rev-vdW-DF2 predicts that rhombohedral Ca$_{2}$AuB (No. 160) (remark: doubtful: it includes the strain energy of another functional's geometry) has an enthalpy of formation of -0.14 eV per atom.

LDA gives Al4AsSb3 (I-42m) an enthalpy of formation of -0.26 eV per atom.

HSE gives orthorhombic Nb$_{6}$Cd$_{3}$Ag (No. 38) an enthalpy of formation of 0.08 eV per atom.

r²SCAN gives monoclinic Y$_{4}$GaSi$_{3}$ (No. 8) an enthalpy of formation of -0.90 eV per atom.

r2SCAN-L gives Ta2TiAl9 (Fmmm) an enthalpy of formation of -0.39 eV per atom.

HSE predicts that tetragonal Pt$_{2}$InGa (No. 123) has an enthalpy of formation of -0.62 eV per atom.

r2SCAN+D3(BJ) gives monoclinic W$_{2}$VS$_{3}$Se$_{3}$ (No. 8) an enthalpy of formation of -0.83 eV per atom.

GGA-PBEsol predicts that KNaCuAs (Ama2) has an enthalpy of formation of -0.30 eV per atom.

r2SCAN+D3(BJ)+SOC gives tetragonal V$_{3}$B$_{2}$ (No. 127) an enthalpy of formation of -0.82 eV per atom. In experiments on V3B2 (P4/mbm), the formation enthalpy is -303.76 kJ/mol, or -0.62965 eV/atom (298 K).

HSE gives rhombohedral RbNaO (No. 166) an enthalpy of formation of -1.03 eV per atom.

SG4 gives Cs2FBr (R-3m) an enthalpy of formation of -2.15 eV per atom.

rSCAN predicts that orthorhombic Cu$_{2}$Au (No. 71) has an enthalpy of formation of -0.04 eV per atom.